Computed values

dissociative electron attachment to gas-phase CF3COOH producing CF3CO⁻ and OH, parent molecule: trifluoroacetic acid / CCSD(T)//ωB97X-D3(BJ) (remark: not checked against measurements) / thermochemical threshold E_th(0 K): 3.07 eV
ion-pair production in the gas phase (e + WHF4 → WF4⁺ + H⁻ + e) / r2SCAN-D4//ωB97X-D3(BJ) (remark: not checked against measurements) / thermochemical threshold E_th(0 K): 10.44 eV
gas-phase dissociative electron attachment e⁻ + Mo(PhEt)(CO) → Mo(PhEt)⁻ + CO, PhEt: ethylbenzene / PBE0-D3(BJ)//ωB97X-D3(BJ) (remark: not checked against measurements) / thermochemical threshold E_th(0 K): 1.68 eV
dissociative attachment process e + SnH2Br → Br⁻ + SnH2 in the gas phase / ωB97M-V//ωB97X-D3(BJ) (remark: not checked against measurements) / thermochemical threshold E_th(0 K): -0.98 eV
gas-phase dissociative ionization e⁻ + SiCl(NMe2)3 → Si(NMe2)3 + Cl⁺ + 2 e⁻ / PBE0-D3(BJ)//ωB97X-D3(BJ) (remark: not checked against measurements) / thermochemical threshold E_th(0 K): 17.96 eV
gas-phase dissociative electron attachment e⁻ + SnH3(vinyl) → SnH2(vinyl)⁻ + H / r2SCAN-D4//ωB97X-D3(BJ) (remark: not checked against measurements) / thermochemical threshold E_th(0 K): 1.24 eV
reaction LaF3(g) + e⁻ → LaF2⁺(g) + F(g) + 2e⁻ / ωB97M-V//ωB97X-D3(BJ) (remark: not checked against measurements) / thermochemical threshold E_th(0 K): 12.29 eV
gas-phase dissociative electron attachment e⁻ + RhMe(CO)4 → RhMe(CO)3⁻ + CO / ωB97M-V//ωB97X-D3(BJ) (remark: not checked against measurements) / thermochemical threshold E_th(0 K): -0.39 eV
gas-phase dissociative ionization e⁻ + InMe2(SMe) → InMe2 + SMe⁺ + 2 e⁻ / ωB97M-V//ωB97X-D3(BJ) (remark: not checked against measurements) / thermochemical threshold E_th(0 K): 12.33 eV
the gas-phase dissociative electron attachment e⁻ + BMe2(OiPr) → BMe(OiPr) + CH3⁻ / r2SCAN-D4//ωB97X-D3(BJ) (remark: not checked against measurements) / thermochemical threshold E_th(0 K): 4.13 eV
reaction CHF2O(g) + e⁻ → HCOF⁺(g) + F(g) + 2e⁻, parent molecule: difluoromethoxy radical / PBE0-D3(BJ)//ωB97X-D3(BJ) (remark: not checked against measurements) / thermochemical threshold E_th(0 K): 13.36 eV
dissociative attachment of a free electron to ReOF5 (gas phase, products ReOF4⁻ and F) / B2GP-PLYP-D3(BJ)//ωB97X-D3(BJ) (remark: not checked against measurements) / thermochemical threshold E_th(0 K): 0.19 eV